Calculated properties

compound  symmetry  theory  result
PuI2F  R3m  r²SCAN+rVV10  site moments (Pu) 4.50 μB
CsCd2NpBr8  P-3  r²SCAN+rVV10  site moments (Np) 3.76 μB
monoclinic Cu1 F6 Hg1 Na2  P2_1/c  DFT (r2SCAN)  site moments (Cu) 0.76 μB
monoclinic C2 Fe17 La2  C2/m  DFT (r2SCAN)  site moments (La) -0.20 μB; site moments (C) -0.21 μB